Q: What does r²SCAN give for Br1 C7 Ga4 Sc2 Zr10 (space group No. 166)?
A: The compression modulus is 136 GPa.

Task: estimate the r2SCAN+rVV10 result for CsSc2Zr5N8 (space group P-6m2).
Answer: formation energy -1.89 eV/atom